Computed values

We ran HSE06, of the electrons alone, at long wavelengths on Li3BN2 in P4_2/mnm and found that its double refraction is 0.063 and its index of refraction (n) is 1.893.
We ran at 0 K, the Pockels tensor on MgZn3Ti2O8 in C2/m and found that its maximum clamped Pockels coefficient r^S is 0.00 pm/V, its maximum clamped EO figure of merit n³r/εr (εr in the field direction) is 0.00 pm/V and its constant-strain EO figure of merit n³r in the most favorable direction is 0.0 pm/V.
When pyrite-type RhTe2 is calculated with isotropic Eliashberg theory in PBEsol, the superconducting transition temperature from isotropic Eliashberg theory is 3.0 K. Experiment gives it a superconducting temperature of 1.51 K (C2).
We ran r2SCAN on SrTiTeO6 in P312 and found that its magnetization M is 0.00 Bohr magnetons per atom.